* the reaction RhCl(PF3)2* → RhCl(PF3)* + PF3* on Rh(111) precovered with 5.1 C2H5 per nm², 1.57 nm² cell: rev-vdW-DF2 (remark: this method missed its lab check on clean surfaces' barriers) energy barrier for the surface reaction from the adsorbed initial state 0.19 eV, energy of the activated complex relative to the reactant in the gas phase -1.65 eV, ΔΔE_TS (covered − clean, each vs. gas phase) 1.55 eV
* reaction Zr(CH3NCH2)(N(CH3)2)* → Zr(N(CH3)2)* + CH3NCH2* on Si-terminated ZrSi2(021) (axes c < a < b): r²SCAN+rVV10//rev-vdW-DF2 (remark: the same calculation in rev-vdW-DF2 missed its lab check; the saddle has no imaginary mode on a rigid slab) energy barrier for the surface reaction from the adsorbed initial state 1.21 eV
* surface reaction cyclo[C(CHCH)CHCHCHCHCH](ads) → cyclo[C(CHCH)CCHCHCHCH](ads) + H(ads) on Ru(10-15): rev-vdW-DF2 (remark: this method missed its lab check) energy barrier for the surface reaction from the adsorbed initial state 0.75 eV
* breakdown of CH2OH already adsorbed on Ni/Si-terminated NiSi(111) into CH2* and OH*: optB88-vdW//rev-vdW-DF2 (remark: the same calculation in rev-vdW-DF2 missed its lab check) energy barrier for the surface reaction from the adsorbed initial state 0.58 eV
* *CoF → *Co + *F on the mixed Co/Si-terminated CoSi(100) surface: rev-vdW-DF2 (remark: this method missed its lab check; the saddle has no imaginary mode on a rigid slab) energy barrier for the surface reaction from the adsorbed initial state 0.46 eV
* reaction TiI* → Ti* + I* on Si/Ti-terminated C54-TiSi2(131) (axes a < b < c): RPBE//rev-vdW-DF2 energy barrier for the surface reaction from the adsorbed initial state 0.69 eV
* loss of H from cyclo[CH2CHCHCHCHCH](a) to yield C6H6(a) + H(a) on W(110): RPBE//rev-vdW-DF2 energy barrier for the surface reaction from the adsorbed initial state 0.09 eV
* reaction Ir(acac)3* → Ir(CH3C(O)CC(CH3)O)(acac)2* + H* on Ir(111) precovered with 23.6 B per nm², 1.61 nm² cell, acac: acetylacetonate: rev-vdW-DF2 (remark: this method missed its lab check on clean surfaces' barriers; the search may have missed a lower arrangement of the layer) energy barrier for the surface reaction from the adsorbed initial state 1.53 eV, energy of the activated complex relative to the reactant in the gas phase -0.17 eV
* elementary step MoHOCl3* + * → MoOCl3* + H* on Mo(110): rev-vdW-DF2 (remark: this method missed its lab check; only an estimate, as no saddle converged) energy barrier for the surface reaction from the adsorbed initial state 0.42 eV
* reaction Cu(dmap)* → Cu(CH3N(CH3)CH2C(CH3)O)* + H* on Cu(111), dmap: 1-dimethylamino-2-propoxide: RPBE//rev-vdW-DF2 (remark: the barrier may be too low, as DFT didn't follow the whole path) energy barrier for the surface reaction from the adsorbed initial state 1.12 eV
* splitting of adsorbed MoOBr into adsorbed MoBr and one O adatom on the Si-terminated (112) face of tetragonal MoSi2 precovered with oxygen at an areal density of 12.1 atoms/nm², 1.24 nm² of surface per periodic cell: RPBE//rev-vdW-DF2 (remark: the surface itself rearranges; the layer rearranges into a higher form than its reference, and a lower one may exist; the layer has a lower arrangement that the search missed; the barrier may be too high, as the path starts above the reactants' lowest state; may include a further rebuilding of the surface) energy barrier for the surface reaction from the adsorbed initial state 2.41 eV
* surface dissociation step CH3NH* + * → CH2NH* + H* on Al/Ir-terminated IrAl(110): r²SCAN+rVV10//rev-vdW-DF2 (remark: the same calculation in rev-vdW-DF2 missed its lab check) energy barrier for the surface reaction from the adsorbed initial state 0.53 eV
* C2H2* → 2 CH* on Al/Rh-terminated RhAl(110): optB88-vdW//rev-vdW-DF2 (remark: the same calculation in rev-vdW-DF2 missed its lab check) energy barrier for the surface reaction from the adsorbed initial state 2.01 eV, energy of the activated complex relative to the reactant in the gas phase -0.23 eV
* *SiBr3 → *SiBr2 + *Br on TaSi2(10-12) (Si-terminated): r²SCAN+rVV10//rev-vdW-DF2 (remark: the same calculation in rev-vdW-DF2 missed its lab check) energy barrier for the surface reaction from the adsorbed initial state 0.17 eV
* Al(CH3CH(CH3)O)Cl* → AlCl* + CH3CH(CH3)O* on the Al-terminated γ-TiAl(110) surface: optB88-vdW//rev-vdW-DF2 (remark: the same calculation in rev-vdW-DF2 missed its lab check) energy barrier for the surface reaction from the adsorbed initial state 0.63 eV
* F–P bond scission of PF* to F* + P* over the Si termination of NiSi2(111): rev-vdW-DF2 (remark: this method missed its lab check) energy barrier for the surface reaction from the adsorbed initial state 0.41 eV
* Mo(NH2)F(ad) → Mo(NH2)(ad) + F(ad) on β-Mo2N(001) (Mo/N-terminated): r²SCAN+rVV10//rev-vdW-DF2 (remark: the same calculation in rev-vdW-DF2 missed its lab check; the program warned about an electronic state) energy barrier for the surface reaction from the adsorbed initial state 1.04 eV
* the reaction CH2C* → CH2* + C* on Si-terminated Mo5Si3(110): RPBE//rev-vdW-DF2 (remark: the barrier may be too low, as DFT didn't follow the whole path) energy barrier for the surface reaction from the adsorbed initial state 1.79 eV
* the reaction AlCl* → Al* + Cl* on Al/Ni-terminated NiAl(110) precovered with 10.7 O per nm², 0.94 nm² cell: rev-vdW-DF2 (remark: this method missed its lab check on clean surfaces' barriers; the surface itself rearranges; only an estimate, as no saddle converged; the top lies below the separated reactants or products) energy barrier for the surface reaction from the adsorbed initial state 1.27 eV, Ea,rev (from separately adsorbed products) -0.08 eV
* reaction Ni(CH2CHCH2)(Cp)* → Ni(CH2CCH2)(Cp)* + H* on Ni-terminated δ-Ni2Si(100) (axes b < a < c): optB88-vdW//rev-vdW-DF2 (remark: the same calculation in rev-vdW-DF2 missed its lab check; the barrier may be too low, as DFT didn't follow the whole path; DFT didn't follow the whole path) energy barrier for the surface reaction from the adsorbed initial state 1.65 eV, energy of the activated complex relative to the reactant in the gas phase -1.45 eV
* dissociation of adsorbed CH2CHCHC into CHCHCHC* and H* on Si-terminated t-WSi2(112) (tetragonal): RPBE//rev-vdW-DF2 (remark: the surface itself rearranges) energy barrier for the surface reaction from the adsorbed initial state 1.54 eV
* reaction Hacac* → acac* + H* on Al/Co-terminated CoAl(110), Hacac: acetylacetone (enol), acac: acetylacetonate: RPBE//rev-vdW-DF2 (remark: the reactant is unbound in this method, so this means little) energy barrier for the surface reaction from the adsorbed initial state 0.28 eV
* surface dissociation step AlH(CH3)Cl* + * → Al(CH3)Cl* + H* on Al/Sc-terminated Al3Sc(111): optB88-vdW//rev-vdW-DF2 (remark: the same calculation in rev-vdW-DF2 missed its lab check) energy barrier for the surface reaction from the adsorbed initial state 0.01 eV, energy of the activated complex relative to the reactant in the gas phase -1.70 eV
* surface decomposition of AlClI2* to AlClI* + I* on the Al termination of θ-CuAl2(001): RPBE//rev-vdW-DF2 energy barrier for the surface reaction from the adsorbed initial state 0.20 eV, energy of the activated complex relative to the reactant in the gas phase -1.09 eV
* Pt(CH2CHCH2)(CH2CHCH)* decomposition to Pt(CH2CHCH2)* + CH2CHCH* on an Si-terminated PtSi(011) slab with axes labelled so that b < a < c: rev-vdW-DF2 (remark: this method missed its lab check; the barrier may be far too high, as the path may not begin at the reactant's lowest pose; DFT didn't follow the whole path) energy barrier for the surface reaction from the adsorbed initial state 0.86 eV
* bond cleavage in Ta(NH3)F2* yielding Ta(NH3)F* + F* on ε-TaN(10-11) terminated by N atoms: r²SCAN+rVV10//rev-vdW-DF2 (remark: the same calculation in rev-vdW-DF2 missed its lab check) energy barrier for the surface reaction from the adsorbed initial state 0.97 eV
* *CHNH2 → *CNH2 + *H on NbSi2(10-12) (Si-terminated): optB88-vdW//rev-vdW-DF2 (remark: the same calculation in rev-vdW-DF2 missed its lab check; the surface itself rearranges) energy barrier for the surface reaction from the adsorbed initial state 0.85 eV
* the reaction SiHCl3* → SiHCl2* + Cl* on Ni(111): r²SCAN+rVV10//rev-vdW-DF2 (remark: the same calculation in rev-vdW-DF2 missed its lab check; it probably has a faster way to split; the saddle is mainly another motion than the bond's breaking) energy barrier for the surface reaction from the adsorbed initial state 0.28 eV, energy of the activated complex relative to the reactant in the gas phase -0.27 eV
* the reaction BHF* → BF* + H* on Pt(111): optB88-vdW//rev-vdW-DF2 (remark: the same calculation in rev-vdW-DF2 missed its lab check; the saddle is mainly another motion than the bond's breaking) energy barrier for the surface reaction from the adsorbed initial state 0.07 eV
* reaction Al(acac)Cl* → AlCl* + acac* on Al-terminated RuAl(100), acac: acetylacetonate: rev-vdW-DF2 (remark: this method missed its lab check) energy barrier for the surface reaction from the adsorbed initial state 1.90 eV
* surface dissociation step NH3* + * → NH2* + H* on N/Ti-terminated TiN(100): RPBE//rev-vdW-DF2 energy barrier for the surface reaction from the adsorbed initial state 1.10 eV, energy of the activated complex relative to the reactant in the gas phase 0.73 eV